- (101)-oriented α-cristobalite SiO2 with a single-silanol surface concentration of 4.9 × 10¹⁴ cm⁻², C atom (in C10H23MoN3; bonded to 3 H and N) of the adsorbed product of the step O-Mo(NtBu)2(NMe2)* + O → O-Mo(NtBu)2(NMeCH2)* + OH (earlier: Mo(NtBu)2(NMe2)2 binds at O-H and loses NMe2 as HNMe2), 0.61 nm⁻² coverage: PBEsol ΔSCF on r²SCAN+rVV10 geometries (remark: its lab check passed, but had no case like this; the product may have lower forms) core-level C 1s binding energy (from the vacuum level of the adsorbate-free surface, calibrated to one measured line) 291.72 eV
- O-vacancy defect with NH added, near the a-Al2O3/a-InGaZnO4 heterointerface, at a depth of 0.2 Å in amorphous InGaZnO4 from interface 1: HISS (remark: one site in one model; a lower structure may be missing; the passivant doesn't stay bonded at the defect; includes a wider rearrangement of the stack; not checked against measurements) binding energy (positive if bound) relative to a free NH radical (Fermi level at the VBM of amorphous InGaZnO4) 6.79 eV, binding energy (positive if bound) relative to a free NH radical (Fermi level at mid-gap of amorphous InGaZnO4) 3.23 eV